First-principles data

* Sr$_{2}$CrNbO$_{6}$ [C2/m], neutral vacancy on the oxygen sublattice ($\mathrm{V_{O}}$) (5-fold site), 30-site supercell: r2SCAN (remark: not the ground state) mean outward shift of the defect site's first shell of neighbours -0.059 Å, largest shift of a host atom 0.145 Å
* Mg2FeO4 [Fddd], neutral Mg vacancy, 28-atom cell, from the pure elements: PBEsol (remark: doubtful: it relaxed to a cell whose proportions differ from the given one's by over 8%) defect formation energy 5.7 eV
* Hf3Zr2C2N3 [Cm]: rev-vdW-DF2 density of states within about 0.4 eV of the Fermi level 0.241 states/eV per atom
* MnFe$_{2}$F$_{8}$(101) surface [I$\bar{4}$2m], 4.3 Å thick film: HISS (remark: not the ground state) net moment 1.4 μB/atom
* Sn$_{4}$RuP$_{4}$ [P1]: PBEsol volume 22 Å³/atom
* TaTi4C5 [I4/m], neutral Ti vacancy, 30-atom cell, from the pure elements: r2SCAN defect formation energy 8.3 eV
* β-PtO$_{2}$ [Pnnm]: r²SCAN+D3(BJ) volume 11 Å³/atom
* Nb$_{2}$PtAl$_{3}$ [R$\bar{3}$m]: PBEsol+DMFT largest lasting moment of a d shell in the paramagnet 0.088 μB, largest instantaneous moment of a d shell 1.745 μB, mass enhancement of the quasiparticles 1.090
* CaGa$_{4}$O$_{7}$ [C2/c], arsenic substitutional on oxygen ($\mathrm{As_{O}}$) (site 3 of 4), 1/14 substitution: r²SCAN+D3(BJ) net spin moment of the cell 1 μB, largest spin moment on one atom 0.395 μB
* NbRhCoGa [I-4m2]: SevenNet-0 (machine-learned potential) (remark: doubtful: it relaxed to a cell whose proportions differ from the given one's by over 8%) bulk modulus 181 GPa
* Pb$_{4}$S$_{3}$Se [P2$_{1}$/m]: PBEsol (remark: doubtful) mean electron mass 0.14 m_e
* half-Heusler TiIrAs(110) surface, 6.2 Å thick film: HISS+SOC calculated smallest direct gap 0.521 eV
* HfRuCo$_{4}$ [F$\bar{4}$3m]: r2SCAN lattice constant a 6.733 Å, density 11.21 g/cm³, mean distance to the nearest neighbour 2.509 Å, mean distance from Hf to its 16 nearest neighbours 2.821 Å
* Y$_{6}$As$_{5}$Bi [C2/m]: PET-OMAD-S (machine-learned potential) shear modulus (Hill average) 44.00 GPa, Young's modulus (Hill average) 110.0 GPa, Poisson's ratio (Hill average) 0.250, longitudinal speed of sound in a polycrystal 4.600 km/s, transverse speed of sound in a polycrystal 2.656 km/s, elastic Debye temperature 301.1 K
* Fe$_{3}$Pt$_{2}$Pd [P2/m]: mTASK density of states within about 0.2 eV of the Fermi level 0.527 states/eV per atom, spin polarisation near the Fermi level -56.60 %, largest spin moment on one atom 3.395 μB
* BaSr2Zn [P4/mmm], (110) surface, 8.4 Å film: SOGGA (remark: doubtful: it includes the strain energy of another functional's geometry) surface energy 0.4 J/m2
* Y$_{2}$LuAlO$_{6}$ [R$\bar{3}$], neutral vacancy on the yttrium sublattice ($\mathrm{V_{Y}}$), 30-site supercell: r²SCAN+D3(BJ)-ATM calculated widest gap near the Fermi level 4.492 eV, calculated gap between filled and empty levels 0.000 eV
* GeSb2Te4 [R3m], V substituting for Ge, 1 in 4: r²SCAN+rVV10 lattice constant a 4.206 Å, lattice constant c 42.67 Å, mean distance from the doped site to its 3 nearest neighbours 2.835 Å, change in volume per atom -1.266 %
* ZnGa$_{2}$Po$_{4}$ [I$\bar{4}$2m]: PET-MAD-S 1.6 (machine-learned potential) bulk modulus 33 GPa
* Ge$_{7}$Si$_{7}$C$_{2}$ [P1], boron substitutional on carbon ($\mathrm{B_{C}}$) (next to 4 Si), 1/4 substitution: HSE06 calculated gap between filled and empty levels 0.000 eV
* WIr$_{5}$Al$_{4}$(110) surface [P4/mmm], 6.2 Å thick film: HSE06 (remark: doubtful: it includes the strain energy of another functional's geometry) surface energy 2.7 J/m2
* HfN, (11-20) film, about 8 Å thick, with Zr for the outermost Hf: HSE06 calculated band gap 0.0 eV
* orthorhombic WP, zirconium substitutional on tungsten ($\mathrm{Zr_{W}}$), 1/16 substitution: PBEsol density of states within about 0.4 eV of the Fermi level 0.466 states/eV per atom
* Ac$_{2}$SiBr$_{2}$ [P$\bar{3}$m1], isolated sheet, 2-layer-thick film: r²SCAN+D3(BJ)-ATM electron affinity 4.0 eV